DFT results

Q: What does HSE06 hybrid DFT give for Rh on Al's site in MgAl2O4 spinel (Fd-3m) (remark: this charge state isn't settled)?
A: The distance between Rh and its nearest neighbor O in the +2 charge state is 1.93 angstrom, the off-centre displacement of the Rh atom at charge +2 is 0.00 angstrom, the distance between Rh and its nearest neighbor O in the +1 charge state is 1.97 angstrom, the off-centre displacement of the Rh atom at charge +1 is 0.01 angstrom, the distance between Rh and its nearest neighbor O in the 0 charge state is 2.02 angstrom and the off-centre displacement of the Rh atom at charge 0 is 0.00 angstrom.

Q: What does r2SCAN+rVV10 on rev-vdW-DF2 geometries give for an ordered monolayer of the carboxylic acid C8H8O2 (R-COOH → RCOO* + H*, R = benzyl, H* on a surface anion) on clean rutile TiO<sub>2</sub>(110) slab (remark: not checked against measurements; sensitive to the slab's thickness; a small difference, which magnifies errors)?
A: The differential reaction energy per molecule from 2.61 to 3.49 molecules/nm² (negative = favorable) is -1.5 eV.

Task: estimate the HSE06 hybrid DFT result for a C vacancy near the interface of SiO2 on 4H-SiC(1-100) (0.2 Å into the 4H-SiC from interface 1, at a site bonded to 1 O + 3 Si) (remark: one site in one model; the defect moves or rebonds away from this site).
Answer: integrated spin density in charge state +2 0.00 μB and closest O···Si approach across the vacancy at charge state +2 1.82 angstrom

Task: estimate the RPBE on r2SCAN+rVV10 geometries result for the TiN/o-Hf<sub>0.5</sub>Zr<sub>0.5</sub>O<sub>2</sub>/TiN stack in short circuit ((001)-oriented Pca2_1 film, Ti-terminated (111) electrodes) (8 cation planes thick, ordered alloy, rock-salt TiN strained to fit the film, abrupt single-domain model, polarization counted from cubic fluorite, with Sc in place of all the outermost cations and 1/2 O removed for each outermost cation at its top interface, polarized away from the top interface) (remark: the same calculation in HSE06 missed its lab check; the film became distorted at an interface).
Answer: electron Schottky barrier height with polarization pointing away from the interface 1.83 eV, electron barrier height for polarization directed toward the interface 0.31 eV, hole barrier Φ<sub>h</sub> at the interface with negative bound polarization charge 2.31 eV and p-type Schottky barrier with polarisation pointing towards the interface 3.82 eV

Q: What does rev-vdW-DF2 give for AlH3(N(CH3)3) adsorbed on Al/Sc-terminated Al3Sc(111) precovered with 3.0 (Cp) per nm² (2.03 nm² cell) (remark: this method missed its lab check on clean surfaces; the surface itself rearranges; may include a further rebuilding of the surface)?
A: The energy of adsorption (negative = exothermic) is -1.26 eV.

Q: What does r2SCAN ΔSCF on HSE06 geometries give for a Si atom (bonded to 3 O at 1.58 to 1.69 Å and 1 Si at 2.39 Å; 1.4 Å from the defect's centre; 2.0 Å into the amorphous SiO2 from the interface) at an O vacancy (charge 0; 3.2 Å into the amorphous SiO2 from the interface) in a stack of amorphous SiO2 on amorphous InGaZnO4 (remark: atoms' shifts narrowly missed their lab check; one small model of the interface; the frozen core made Si's shifts 12% too large in test molecules)?
A: The Si 2p binding energy shift with respect to the same atom without the defect is -0.63 eV.

Q: What does LAK on r2SCAN geometries give for heavily bromine-doped SnO<sub>2</sub> (P42/mnm) with 1.04% oxygen-site substitution (5.7×10²⁰ cm⁻³) (periodic array of neutral dopants, at the undoped r2SCAN lattice, site symmetry mm2, no spin-orbit coupling) (remark: the same calculation in HSE06 missed its lab check; another form is close in energy, and other methods may prefer it)?
A: The Fermi energy measured from the top of the valence band is 3.031 eV, the optical band gap widening is 0.975 eV, the m*<sub>opt</sub> (electrons) is 0.354 m0 and the bare free-carrier plasmon energy is 1.50 eV.

Task: estimate the TASK result for an O vacancy near the interface of an amorphous Al<sub>2</sub>O<sub>3</sub> layer on a WSe<sub>2</sub> monolayer (5.5 Å into the amorphous Al2O3 from interface 2, at a site bonded to 3 Al) (remark: one site in one model; shallow levels aren't counted; includes a wider rearrangement of the stack; a lower structure may be missing).
Answer: charge state of lowest formation energy for E<sub>F</sub> at the WSe<sub>2</sub> monolayer VBM 2 e and energetically favored charge state for a Fermi energy at the bottom of the conduction band of single-layer WSe<sub>2</sub> 0.00 e